Simulation summary

[r2SCAN on HSE06 geometries] monoclinic hafnium(IV) oxide, (S_O + Ta_Hf) complex, charge 0, spin 1/2, on the O site with 3 Hf at a mean 2.08 Å, about C1 symmetry, nucleus: S with 1 Ta at 2.32 Å, 2 Hf at 2.38 to 2.53 Å and 1 O at 2.66 Å, part of the defect, 2.32 Å from the atom with the most spin (remark: the isotropic part lacks core polarization): isotropic ³³S hyperfine coupling a = -6.43 MHz, axial ³³S hyperfine coupling b (A∥ = a + 2b) = 1.16 MHz